Sn4FeCr (space group I422, tetragonal) / r2SCAN / magnetic moment 0.00 μB per atom
TeSe2 (space group C2, monoclinic), (100)-oriented surface / r2SCAN / surface energy 0.07 J/m²